Computed values

We ran r2SCAN meta-GGA on Cs6K4Pd3Pt2C10 (C2/m) and found that its formation energy is -0.10 eV per atom.

When RbTlAl2O4 (Pmn21) is calculated with r2SCAN meta-GGA, the formation energy is -2.55 eV per atom.

We ran r2SCAN meta-GGA on Pm3Zn2 (P4/mmm) and found that its formation energy is -0.28 eV per atom.

When HfPd2Au3 (C2/m) is calculated with r2SCAN meta-GGA, the formation energy is -0.42 eV per atom.